Calculated properties

gas-phase dissociative electron attachment e⁻ + NbMe3 → NbMe2 + CH3⁻ by CCSD(T)//ωB97X-D3(BJ) (remark: not checked against measurements) -> thermodynamic threshold (T = 0 K) 2.75 eV